Formula	Symmetry	Method	Remark	Alloy formation enthalpy from the F4̄3m parent compounds SiC and SiGe [meV per atom]
Si₂GeC	P4̄m2, No. 115	WC	doubtful: it includes the strain energy of another functional's geometry	403.5